TM gives Cu3AsS4 (space group P-43m) a density of states within about 0.2 eV of the Fermi level of 0.294 states/eV per atom.

DFT-LDA gives MgCr2Cl6 (space group C2/m) a density of states within about 0.2 eV of the Fermi level of 0.745 states/eV per atom, a spin polarisation near the Fermi level of 100 % and a largest spin moment on one atom of 3.667 μB.

SCAN predicts that BaMg2Au2 (space group I4/mmm) has a density of states within about 0.2 eV of the Fermi level of 0.433 states/eV per atom.

HSE predicts that RuPd8 (space group I4/mmm) has a density of states within about 0.2 eV of the Fermi level of 0.531 states/eV per atom, a spin polarisation near the Fermi level of -69.69 % and a largest spin moment on one atom of 2.857 μB.

GGA-PBEsol predicts that ScAg5As (space group P4/mmm) (-1% biaxial strain in the (001) plane) has a density of states within about 0.2 eV of the Fermi level of 0.548 states/eV per atom, an energy relative to the unstrained cell of 0.863 meV/atom and a mean in-plane stress, positive in tension of -0.635 GPa.

OFR2 gives Ni4SnSb (space group P4mm) a density of states within about 0.2 eV of the Fermi level of 0.706 states/eV per atom.

HSE predicts that AuSbO2 (space group R-3m) (using the InSbO2 cell parameters) has a density of states within about 0.2 eV of the Fermi level of 0.441 states/eV per atom and a mean Fermi velocity of 4.498 10⁵ m/s.

GGA-PBEsol predicts that MAX-phase Zr2InN (-1% [0001] uniaxial strain) has a density of states within about 0.2 eV of the Fermi level of 0.412 states/eV per atom, an energy relative to the unstrained cell of 0.836 meV/atom and a uniaxial stress, positive in tension of -1.716 GPa.

GGA-PBEsol predicts that CrTi2HfN4 (space group R3m) has a density of states within about 0.2 eV of the Fermi level of 0.331 states/eV per atom, a spin polarisation near the Fermi level of -21.67 % and a largest spin moment on one atom of 2.109 μB.

r²SCAN gives Ti2V4Pd3 (space group Fmm2) (+4.5% [010]/[001] shear strain) a density of states within about 0.2 eV of the Fermi level of 1.263 states/eV per atom, an energy relative to the unstrained cell of 7.399 meV/atom and a shear stress of 3.557 GPa.

rev-vdW-DF2 predicts that HfTi2Se6 (space group C2/m) has a density of states within about 0.2 eV of the Fermi level of 0.267 states/eV per atom.

GGA-PBEsol predicts that HfCrAu6 (space group P4/mmm) (remark: not the ground state) has a density of states within about 0.2 eV of the Fermi level of 0.621 states/eV per atom, a spin polarisation near the Fermi level of 2.42 %, a largest spin moment on one atom of 3.754 μB, a magnetocrystalline anisotropy (positive for an easy axis) of 0.072 meV/atom, a magnetocrystalline anisotropy per volume (positive for an easy axis) of 0.664 MJ/m³ and an orbital moment of the most magnetic element of -0.033 μB.

r²SCAN predicts that CaCoC (space group P4/nmm) has a density of states within about 0.2 eV of the Fermi level of 0.390 states/eV per atom.

r²SCAN predicts that Nb2TiMo (space group P4/mmm) (under uniaxial strain of +1% in the [001] direction, other dimensions fixed) has a density of states within about 0.2 eV of the Fermi level of 1.269 states/eV per atom, a mean Fermi velocity of 3.959 10⁵ m/s, an energy relative to the unstrained cell of 0.655 meV/atom and a uniaxial stress, positive in tension of 2.283 GPa.

vdW-DF2 gives KNp2Te6 (space group Immm) ((001)-plane biaxial strain: +3%) a density of states within about 0.2 eV of the Fermi level of 0.754 states/eV per atom and a spin polarisation near the Fermi level of 76.25 %.

r²SCAN predicts that Nb3Sb (space group Pm-3n) (+1% uniaxial strain along [001]) has a density of states within about 0.2 eV of the Fermi level of 0.496 states/eV per atom, an energy relative to the unstrained cell of 1.510 meV/atom and a uniaxial stress, positive in tension of 2.804 GPa.

r²SCAN+rVV10 gives Mo2WCo3AlGe2 (space group Pm) a density of states within about 0.2 eV of the Fermi level of 0.856 states/eV per atom.

BLYP gives CdPbP2 (space group P-4m2) a density of states within about 0.2 eV of the Fermi level of 0.148 states/eV per atom.

SCAN+rVV10 predicts that HfZr7 (space group Immm) (+1.2% biaxial strain in the (100) plane) has a density of states within about 0.2 eV of the Fermi level of 1.023 states/eV per atom.

DFT-LDA gives Fe4PdAl5 (space group P4/mmm) a density of states within about 0.2 eV of the Fermi level of 0.875 states/eV per atom, a spin polarisation near the Fermi level of -51.76 % and a largest spin moment on one atom of 0.779 μB.

MS-PBEl gives AgCu3Al3 (space group I4mm) a density of states within about 0.2 eV of the Fermi level of 0.199 states/eV per atom.

WC predicts that Ni5Si (space group C2/m) has a density of states within about 0.2 eV of the Fermi level of 1.226 states/eV per atom, a spin polarisation near the Fermi level of -24.18 % and a largest spin moment on one atom of 0.183 μB.

LAK predicts that Mg3Ag2P2S (space group P4/mmm) (under 12 GPa) has a density of states within about 0.2 eV of the Fermi level of 0.360 states/eV per atom.

TASK predicts that Al3Mo2Cu (space group P4/mmm) (under biaxial strain of +2% in the (001) plane, other dimensions fixed) has a density of states within about 0.2 eV of the Fermi level of 0.468 states/eV per atom.

WC predicts that ScPdSn (space group P-62m) (+1% [0001] uniaxial strain) has a density of states within about 0.2 eV of the Fermi level of 0.351 states/eV per atom.

r²SCAN predicts that YMnNiP2 (space group I-4m2) has a density of states within about 0.2 eV of the Fermi level of 0.680 states/eV per atom.

r²SCAN gives Zr3NiGe2Si2 (space group Pmm2) (at 15 GPa) a density of states within about 0.2 eV of the Fermi level of 0.341 states/eV per atom.

r²SCAN predicts that MnFePt2Ni4 (space group Pmm2) ((001)-plane biaxial strain: +0.8%) has a density of states within about 0.2 eV of the Fermi level of 0.480 states/eV per atom, a spin polarisation near the Fermi level of -39.88 % and a largest spin moment on one atom of 3.729 μB.

MS-PBEl gives VCrP8 (space group C2) a density of states within about 0.2 eV of the Fermi level of 0.347 states/eV per atom.

rev-vdW-DF2 gives Ti3Se4Te2 (space group P3m1) (at 3 GPa) a density of states within about 0.2 eV of the Fermi level of 0.663 states/eV per atom.

r²SCAN gives copper (space group Im-3m) (under 2 GPa) a density of states within about 0.2 eV of the Fermi level of 0.293 states/eV per atom, a mean Fermi velocity of 11.34 10⁵ m/s, an elastic constant C11 of 167.0 GPa, an elastic constant C12 of 174.1 GPa and an elastic constant C44 of 117.0 GPa.

MS-B86bl predicts that rhombohedral phosphorus ((0001)-plane biaxial strain: -3%) has a density of states within about 0.2 eV of the Fermi level of 0.189 states/eV per atom and a mean Fermi velocity of 7.661 10⁵ m/s.